- gas-phase dissociative ionization e⁻ + WCl5(SMe2) → WCl5 + Me2S⁺ + 2 e⁻: r2SCAN-D4//ωB97X-D3(BJ) (remark: not checked against measurements) E_th (thermochemical, 0 K) 9.35 eV
- gas-phase dissociative ionization e⁻ + SiMe(CF3) → Si(CF3)⁺ (rearranged) + CH3 + 2 e⁻: B2GP-PLYP-D3(BJ)//ωB97X-D3(BJ) (remark: not checked against measurements) E_th (thermochemical, 0 K) 9.74 eV
- gas-phase dissociative ionization e⁻ + WOCl4(SMe2) → WOCl3(SMe2)⁺ + Cl + 2 e⁻: PBE0-D3(BJ)//ωB97X-D3(BJ) (remark: not checked against measurements) E_th (thermochemical, 0 K) 9.96 eV
- the gas-phase dissociative ionization e⁻ + AlMeI2 → AlMeI⁺ + I + 2 e⁻: ωB97M-V//ωB97X-D3(BJ) (remark: not checked against measurements) E_th (thermochemical, 0 K) 10.14 eV
- NCO⁺ + SiF₂ + 2e⁻ fragmentation channel of gas-phase SiF₂(NCO) under electron impact: ωB97M-V//ωB97X-D3(BJ) (remark: not checked against measurements) E_th (thermochemical, 0 K) 14.43 eV
- gas-phase ion-pair formation e⁻ + CH2tBu → CH3C(CH)(CH3)2⁺ (rearranged) + H⁻ + e⁻, parent molecule: neopentyl radical: PBE0-D3(BJ)//ωB97X-D3(BJ) (remark: not checked against measurements) E_th (thermochemical, 0 K) 9.00 eV
- CoClBr + Br⁻ channel of DEA to gaseous CoClBr₂: r2SCAN-D4//ωB97X-D3(BJ) (remark: not checked against measurements) E_th (thermochemical, 0 K) -1.26 eV
- electron-induced heterolytic cleavage of gas-phase Te(NH₂) into the Te cation and the NH₂ anion: PBE0-D3(BJ)//ωB97X-D3(BJ) (remark: not checked against measurements) E_th (thermochemical, 0 K) 10.71 eV
- gas-phase ion-pair formation e⁻ + SnH3(NHMe) → SnH2(NHMe)⁺ + H⁻ + e⁻: PBE0-D3(BJ)//ωB97X-D3(BJ) (remark: not checked against measurements) E_th (thermochemical, 0 K) 9.07 eV
- the gas-phase dissociative electron attachment e⁻ + LaCl2(SH) → LaCl(SH)⁻ + Cl: r2SCAN-D4//ωB97X-D3(BJ) (remark: not checked against measurements) E_th (thermochemical, 0 K) 4.11 eV
- RhHCl + H⁻ channel of DEA to gaseous RhH₂Cl: r2SCAN-D4//ωB97X-D3(BJ) (remark: not checked against measurements; a species has a lower, rearranged form) E_th (thermochemical, 0 K) 2.15 eV
- gas-phase ion-pair formation e⁻ + IrCp(CO)(PH3) → IrCp(PH3)⁻ + CO⁺ + e⁻: B2GP-PLYP-D3(BJ)//ωB97X-D3(BJ) (remark: not checked against measurements) E_th (thermochemical, 0 K) 16.31 eV
- gas-phase electron-impact dissociative ionization AlFI₂ + e⁻ → I⁺ + AlFI + 2e⁻: B2GP-PLYP-D3(BJ)//ωB97X-D3(BJ) (remark: not checked against measurements) E_th (thermochemical, 0 K) 13.65 eV
- dipolar dissociation (DD) channel e⁻ + TeS₂ → S⁻ + [TeS]⁺ + e⁻ (gas phase): ωB97M-V//ωB97X-D3(BJ) (remark: not checked against measurements) E_th (thermochemical, 0 K) 8.99 eV
- B(NH₂) + H⁻ channel of DEA to gaseous BH(NH₂): r2SCAN-D4//ωB97X-D3(BJ) (remark: not checked against measurements) E_th (thermochemical, 0 K) 2.60 eV
- gas-phase ion-pair formation e⁻ + HfBr(NMe2)2 → HfBr(NMe2)⁺ + NMe2⁻ + e⁻: PBE0-D3(BJ)//ωB97X-D3(BJ) (remark: not checked against measurements) E_th (thermochemical, 0 K) 9.90 eV